Calculated properties

GaF₃ (amorphous), ligand transfer F* + Si(CH3)4 → CH3* + SiF(CH3)3, which hands CH3 to a top Ga atom (originally bonded to 5 F), periodic surface cell, 1.39 nm² in area by ωB97M-V//r2SCAN+rVV10 (remark: r2SCAN+rVV10 missed its lab check on barriers; one site of one small amorphous model; the product has a lower form) => overall barrier including desorption (largest rise from any state to a later one) 1.37 eV
gaseous ZnH(OiPr), name: hydrido(isopropoxo)zinc by G0W0@ωB97X-D3(BJ)//ωB97X-D3(BJ) (remark: not checked against measurements) => binding energy of occupied level 2, counted from the highest, with levels of like energy grouped 10.1 eV, binding energy of occupied level 3, counted from the highest, with levels of like energy grouped 12.0 eV, binding energy of occupied level 4, counted from the highest, with levels of like energy grouped 12.7 eV, binding energy of occupied level 5, counted from the highest, with levels of like energy grouped 13.5 eV, binding energy of occupied level 6, counted from the highest, with levels of like energy grouped 13.9 eV, binding energy of occupied level 7, counted from the highest, with levels of like energy grouped 14.7 eV
SiH₄* → SiH₃* + H* on Ru(101̄5) already carrying 8.9 × 10¹⁴ O adatoms/cm², slab area 1.35 × 10⁻¹⁴ cm² per cell by harmonic transition-state theory on RPBE//rev-vdW-DF2 (remark: the layer rearranges into a higher form than its reference, and a lower one may exist; it may split as it lands; the search may have missed a lower arrangement of the layer; the saddle is mainly another motion than the bond's breaking) => base-10 logarithm of the forward reaction rate constant in s⁻¹ at 200 °C 10.2, base-10 logarithm of the forward reaction rate constant in s⁻¹ at 300 °C 10.5, base-10 logarithm of the forward reaction rate constant in s⁻¹ at 400 °C 10.8
α-cristobalite SiO2(101) with 4.9 single silanols per nm², etch step (*O)3Si(OH) + HF(g) + NH3(g) → (*O)3SiF + H2O(g) + NH3(g) (HF replacing OH, with NH3 as the proton's relay), 1.63 nm² cell by transition-state theory on r2SCAN+rVV10 (remark: this method missed its lab check on barriers; a higher saddle may lie on the way; other bonds change too; the products lie above the transition state; the saddle covers only a later part of the step) => log10 of the rate coefficient in s⁻¹ for crossing the activation barrier from the adsorbed state, 25 °C -4.7, log10 of the rate coefficient in s⁻¹ for crossing the activation barrier from the adsorbed state, 250 °C 3.3, log10 of the rate coefficient in s⁻¹ for crossing the activation barrier from the adsorbed state, 600 °C 7.6
amorphous In-Ga oxide (In:Ga = 2:1), O atom (bonded to 1 In and 2 Ga; 3.67 Å from the defect) at interstitial H (charge +1; as a hydroxyl; nearest metals In at 2.5 Å, In at 2.6 Å, In at 2.8 Å, Ga at 2.9 Å and In at 3.0 Å) by HSE06 on r2SCAN geometries (remark: such values missed their lab check; a learned potential made the glass; includes a lasting rearrangement of the glass) => C_Q(¹⁷O) 5.91 MHz
gas-phase dissociation Cu(nacnac)(SMe2) → Cu(SMe2) + nacnac, nacnac: N,N'-dimethyl-2,4-pentanediiminato by PBE0-D3(BJ)//ωB97X-D3(BJ) (remark: not checked against measurements) => bond dissociation energy (BDE) at 0 K 3.88 eV
gaseous AlBr3(thf), name: tribromo(tetrahydrofuran)aluminium by CCSD(T)//ωB97X-D3(BJ) (remark: not checked against measurements) => ionisation energy (vertical) 9.98 eV, adiabatic IP 9.29 eV, adiabatic electron affinity for forming the anion as weakly bound fragments 0.22 eV, negative-ion vertical detachment energy (ion made up of loosely held fragments) 2.86 eV
trinickel silicide (Pm3̄m), Zr diffusion by exchange with a vacancy, substituting for Ni, as a complex with a vacant Ni site by PBEsol on r2SCAN geometries (remark: not checked against measurements; activation energies built on it missed their lab check) => Em (3D) 1.37 eV, highest saddle-point energy for solute jumps, relative to the most stable solute–vacancy pair 1.37 eV
Cu (Fm-3m), Os on Cu's site by optB86b-vdW on r2SCAN geometries (remark: not checked against measurements) => Os defect formation energy (reference: elemental bulk Os) 1.54 eV
aqueous Ga(OH)₂(H₂O)-AsH₂ + HF reaction (Ga–As cleavage, GaAs cluster model), 1 extra explicit water, etchant concentration 1 mol dm⁻³, route on which the metal binds the new group first by PBE0-D3(BJ)/SMD//B3LYP-D4 (remark: this method missed its lab check; in ωB97M-V/SMD it lies below a neighboring minimum, so is no barrier from that side; includes the metal's uptake of water; the metal may hold too few waters) => free energy of the third transition state (Ga-As bond breaking) with respect to the isolated reactants at 25 °C 4.5 kJ mol⁻¹
heavily doped AlP (F-43m) with 1.56% substitution of Al by Be ([Be] = 3.8×10²⁰ cm⁻³), periodically repeated neutral dopants, lattice constants fixed at the undoped r2SCAN values by r2SCAN meta-GGA (remark: not checked against measurements) => change in the hole Fermi energy due to spin-orbit coupling (measured down from the valence band edge, rigid-band undoped host, same hole count) 0.019 eV
HfZrO4 (Pc), Al on Zr's site next to N on O's site, polar orthorhombic phase, Hf and Zr in alternate (001) planes, charge +1, spin 1/2, on the O site with 1 Hf and 2 Zr at a mean 2.11 Å, about C1 symmetry, nucleus: Al with 4 O at 1.81 to 2.01 Å and 1 N at 1.93 Å, part of the defect, 1.93 Å from the atom with the most spin by r2SCAN on HSE06 geometries => ²⁷Al quadrupolar coupling constant -9.45 MHz, Voronoi atomic spin population ρ -0.006 electrons
wurtzite-structured AlN(0001) thin film with ruthenium (0001) top and bottom electrodes shorted together, 8 cation planes thick, hcp Ru strained to fit the film, abrupt single-domain model, with 1 N added for each outermost cation at its top interface, polarized away from the top interface by LDA on r2SCAN+rVV10 geometries (remark: not checked against measurements; sensitive to the k-mesh in the reference capacitor) => change in electron barrier height at the top interface relative to the stoichiometric interface 0.25 eV
the reaction Pt(CH3)3(Cp)* → Pt(CH2)(CH3)2(Cp)* + H* on Pt(111) by harmonic transition-state theory on rev-vdW-DF2 (remark: this method missed its lab check on barriers) => base-10 logarithm of the forward reaction rate constant in s⁻¹ at 200 °C 4.6, base-10 logarithm of the forward reaction rate constant in s⁻¹ at 300 °C 6.0, base-10 logarithm of the forward reaction rate constant in s⁻¹ at 400 °C 7.0, log10 of the reaction probability per gas-surface collision at 300 °C -1.1
otherwise H-covered Si(110), band of the umbrella of SiH3 bonded to Si (mixed with the umbrella of SiH3 bonded to Ge; one mode per cell) at the reacting site after the step Si2H6(g) → SiH3* + SiH3* (at two bonded surface atoms (bare Si and bare Ge)), 1.3 nm² cell by r2SCAN+rVV10 (remark: not checked against measurements; the product may have lower forms) => IR intensity per cell from the dynamic dipole normal to the surface 160 km/mol
missing oxygen atom with 2 added hydrogen atoms near the Ge(001)/GeO₂ interface, 0.4 angstroms inside the GeO₂ (amorphous) from interface 1 by HSE06 hybrid DFT (remark: one site in one model; shallow levels aren't counted) => thermodynamically stable charge state across the entire band gap of Ge 0.00 e